r2SCAN predicts that monoclinic Pt8Pd2Ge (C2/m, #12) has a Fermi-level density of states g(E_F) in the presence of SOC of 1.03 per eV per atom.
r2SCAN shifted to the HSE06 gap gives wurtzite-stannite HgCu2GeS4 (Pmn2_1, #31) a refractive index in the long-wavelength limit of 2.85, an optical dielectric constant of 8.15, a refractive index n (λ = 589 nm) of 3.03, a birefringence in the long-wavelength limit of 0.109, an optical birefringence at 589 nm of 0.129 and a threshold energy for direct absorption of 1 per micrometer of 1.23 eV.
r2SCAN predicts that LaCu3 (R-3m) has a K_0 of 83 GPa.
r2SCAN predicts that tetragonal AlCr4V (P4/mmm, #123) has an imaginary dielectric function ε_2 (interband only) at 3 eV of 25 and an imaginary dielectric function ε_2 (interband only) at 5 eV of 11.
r2SCAN gives MgPdAl (Pnma) an average Bader volume of Mg of 6.1 Å^3, an average Bader volume of Pd of 32.9 Å^3 and an average Bader volume of Al of 10.9 Å^3.
r2SCAN+rVV10 predicts that monoclinic Mg3Ag2I8 (C2/m, #12) has an E_f of -0.90 eV/atom.
r2SCAN predicts that orthorhombic Rh2Ce3Si2 (Pbcm, #57) has a density of states at the Fermi energy of 1.03 per eV per atom.
r2SCAN gives tetragonal PtHfY (P4/nmm, #129) a R(450 nm) of 40 %, a R(550 nm) of 43 %, a R(633 nm) of 54 % and a R(650 nm) of 53 %.
r2SCAN+rVV10 gives monoclinic C11H11FN2O (P2_1, #4) a conduction-band effective mass along b of 1.3 mₑ.
r2SCAN gives orthorhombic Sn4HfSc (Amm2, #38) a mean net atomic charge of Sc from Bader analysis of 1.43 e, a mean net atomic charge of Hf from Bader analysis of 1.28 e and a mean net atomic charge of Sn from Bader analysis of -0.68 e.
r2SCAN gives orthorhombic InTi3N (Cmmm, #65) a principal EFG component V_zz at the N site of 0.74 ×10²¹ V/m², an EFG asymmetry parameter η at the N site of 0.88, an abs(C_Q) for N of 0.366 MHz and a frequency of the uppermost N NQR line of 0.355 MHz.
r2SCAN gives Na2PdPtIn4 (Amm2) an unscreened Drude plasma energy of 5.20 eV, a minimum Drude plasma frequency over polarization directions of 3.79 eV, a first (lowest) plasmon energy of 11.26 eV, a plasmonic quality factor −ε_1/ε_2 at 633 nm of 0.69, an α_s (opaque sample) of 33 % and a luminous transmittance of a 10 nm thick film of 31 %.